| crystal | symmetry | theory | density of states within about 0.4 eV of the Fermi level [states/eV per atom] |
|---|---|---|---|
| Si$_6$C$_5$Ge | P1 | DFT-LDA | 0.079 |